DFT results

optB86b-vdW gives SiGe3 in R3m, #160 a heat of formation of 0.02 eV per atom.
DFT-r2SCAN gives PtPd3Si8 in Pm-3m, #221 a heat of formation of -0.21 eV per atom.
DFT-r2SCAN predicts that InZrPd2 in P4/mmm (remark: doubtful: it includes the strain energy of another functional's geometry) has a heat of formation of -0.66 eV per atom.
DFT-PBEsol predicts that AlIn5As6 in P-4m2, #115 has a heat of formation of -0.23 eV per atom.
DFT-PBEsol predicts that ZnMg5Te3Se3 in R3, #146 has a heat of formation of -0.93 eV per atom.
r²SCAN-L gives ZnIrHfY in F-43m, #216 a heat of formation of -0.55 eV per atom.
r²SCAN+rVV10 predicts that Cu2SrP in I-4m2, #119 (remark: doubtful: it includes the strain energy of another functional's geometry) has a heat of formation of -0.46 eV per atom.
PET-MAD-S 1.6+D3(BJ) (machine-learned potential) gives Mg3Hg4Se2Te5 in R3m, #160 a heat of formation of -0.61 eV per atom.
DFT (LDA) predicts that ZrTi2S5Se in P3m1, #156 has a heat of formation of -1.54 eV per atom.
DFT-r2SCAN predicts that Al2W in Cmcm, #63 has a heat of formation of -0.14 eV per atom.
MS2 gives ZnCdO2 in P6_3/mmc, #194 a heat of formation of -1.05 eV per atom.
GAM predicts that Y3MoO6 in R-3 has a heat of formation of -2.65 eV per atom.
DFT-PBEsol gives Ca2SrTe2Se in C2/m, #12 (remark: doubtful: it relaxed to a cell whose proportions differ from the given one's by over 8%) a heat of formation of -1.79 eV per atom.
DFT-HSE06 predicts that Ni5Al3 in Cmmm (remark: doubtful: it includes the strain energy of another functional's geometry) has a heat of formation of -0.53 eV per atom.
vdW-DF3-opt1 gives CdPt5P in P4/mmm, #123 a heat of formation of -0.35 eV per atom.
AM05 gives NiNb2Si2 in Immm, #71 (remark: doubtful: it includes the strain energy of another functional's geometry) a heat of formation of -0.83 eV per atom.
DFT-r2SCAN gives Cu2TlCsCl4 in I222, #23 a heat of formation of -1.15 eV per atom.
MACE-MPA-0 (machine-learned potential) predicts that Ag7Pd in Fm-3m, #225 has a heat of formation of -0.03 eV per atom.
SCAN+rVV10 predicts that TiIn2F6 in C2/m, #12 (remark: doubtful: it includes the strain energy of another functional's geometry) has a heat of formation of -2.92 eV per atom.
DFT (LDA) gives Sr2BaS3 in P-3m1, #164 a heat of formation of -2.28 eV per atom.
PET-OMat-S (machine-learned potential) gives Ni2LaAs2 in P-3m1, #164 a heat of formation of -0.72 eV per atom.
DFT-HSE06 gives In3AlP3Bi in Cm (remark: doubtful: it includes the strain energy of another functional's geometry) a heat of formation of -0.25 eV per atom.
TM predicts that K3ClBr2 in P-3m1 has a heat of formation of -1.98 eV per atom.
DFT-HSE06 predicts that IrSiGe in Pmn2_1, #31 has a heat of formation of -0.43 eV per atom.